DFT results

1. Fe5Ga intermetallic [C2/m, no. 12]: r²SCAN formation energy -0.09 eV atom⁻¹
2. Ir3S8 (iridium sulfide) [R-3, no. 148]: r²SCAN formation energy -0.45 eV atom⁻¹
3. Y3AsS2 [P-3m1, no. 164]: PET-OMAD-S (machine-learned potential) formation energy -1.98 eV atom⁻¹
4. MgNiSi (magnesium nickel silicide) [Pnma, no. 62]: LDA (remark: doubtful: it includes the strain energy of another functional's geometry) formation energy -0.50 eV atom⁻¹
5. Cs2CdAsH [P21/m, no. 11]: LDA (remark: doubtful: it includes the strain energy of another functional's geometry) formation energy -0.35 eV atom⁻¹
6. minium (Pb3O4): PBEsol formation energy -1.06 eV atom⁻¹; vs experiment: formation enthalpy = -172.4 kcal/mol (291 K)
7. Y3Sc2InN6 (yttrium scandium indium nitride) [Pmm2, no. 25]: LDA (remark: doubtful: it includes the strain energy of another functional's geometry) formation energy -1.74 eV atom⁻¹
8. Pd4AuIn intermetallic [C2/m, no. 12]: PET-MAD-S 1.6 (machine-learned potential) formation energy -0.36 eV atom⁻¹